Simulation summary

Formula & Symmetry & Case & Theory & Result \\
\hline
PdNi8Ca3 & R-3m, rhombohedral & - & r²SCAN & volume dependence of the magnetic moment, ∂ln m/∂ln V 1.25; bulk modulus of elasticity 114 GPa \\
Ag8PdCa3 & R3m, rhombohedral & - & r²SCAN & imaginary dielectric function ε2 (interband only) at 0.5 eV 93; imaginary dielectric function ε2 (interband only) at 0.75 eV 53; imaginary dielectric function ε2 (interband only) at 1 eV 35; imaginary dielectric function ε2 (interband only) at 1.25 eV 17; imaginary dielectric function ε2 (interband only) at 1.5 eV 10; imaginary dielectric function ε2 (interband only) at 2 eV 6.7 \\
Au4Cs5Br & Immm, orthorhombic & - & r²SCAN & Cs–Au nearest-neighbor distance 3.63 Å; Cs–Br nearest-neighbor distance 3.64 Å \\
Ti12Bi15YO48 & P1, triclinic & - & r2SCAN shifted to the HSE06 gap + SOC & direct-transition absorption onset at α = 1 × 10⁴ cm⁻¹ 4.02 eV; calculated offset of the absorption onset above the band gap 0.39 eV; direct-transition absorption onset at α = 10 × 10⁴ cm⁻¹ 4.33 eV; direct-transition absorption coefficient α(589 nm) 0.00 per μm; ideal solar cell efficiency for a 0.5 μm thick absorber with direct absorption only 0.1 % \\
Ga3IrRhNiTi3 & P-6, hexagonal & iridium-193 Mössbauer spectra & r²SCAN & iridium isomer shift referenced to metallic iridium 1.31 mm/s \\
TaNb2Ir3 & P4/mmm & - & r²SCAN & Ta 5d PDOS per atom integrated over occupied states 3.9; centre of gravity of the occupied Ta 5d states with respect to the Fermi energy -3.05 eV; Nb 4d PDOS per atom integrated over occupied states 4.2; centre of gravity of the occupied Nb 4d states with respect to the Fermi energy -2.68 eV; Ir 5d PDOS per atom integrated over occupied states 7.9; centre of gravity of the occupied Ir 5d states with respect to the Fermi energy -3.29 eV \\
CuCo2Ge2 & Pmma, orthorhombic & - & r²SCAN & plasma frequency 4.72 eV; square root of the mean-square Fermi velocity 5.12 ×10⁵ m/s; ρ0 × λ 11.7 ×10⁻¹⁶ Ω m²; ħω_p,min 3.03 eV; maximum plasma frequency 6.41 eV; best-axis ρλ 6.52 ×10⁻¹⁶ Ω m² \\
Zn5Pt6Zr & Cmmm, orthorhombic & - & r²SCAN & mean atomic volume 14.9 Å^3/atom \\
C2H6Se2 & Fdd2, orthorhombic & - & r2SCAN+rVV10 & electron effective mass for density of states calculations 4.3 mₑ; effective density of states at the conduction band edge at 300 K 2.2e+20 per cm³; energy separation to the next conduction band 0.25 eV; effective mass of a hole (m*h) 1.9 mₑ; hole density-of-states effective mass 4.8 mₑ; NV (300 K) 2.6e+20 per cm³ \\
Bi3SiO7 & P6_3, hexagonal & - & r²SCAN & mean atomic volume 13.9 Å^3/atom \\
Ag3Y4 & I4/mmm, tetragonal & - & r²SCAN & mean net atomic charge of Y from Bader analysis 1.07 e; mean net atomic charge of Ag from Bader analysis -1.29 e \\
BaIrPd2Ga4 & R-3m & - & r²SCAN & formation enthalpy -0.58 eV per atom \\
ScZr4Ru5 & P4/mmm & - & r²SCAN & mean imaginary dielectric constant ε₂ due to interband transitions at wavelengths of 800 to 2500 nm 24 \\
KNaWF6 & P-31c & - & r2SCAN+U & valence-band separation Ev1 − Ev2 within the VBM spin channel 0.00 eV \\
Ga3In4MgSr2 & P-4m2, tetragonal & - & r²SCAN & imaginary dielectric function ε2 (interband only) at 3 eV 18; imaginary dielectric function ε2 (interband only) at 5 eV 4.4 \\
PtMoV2 & P4/mmm, tetragonal & - & r²SCAN & V–Mo nearest-neighbor distance 2.66 Å; V–Pt nearest-neighbor distance 2.66 Å \\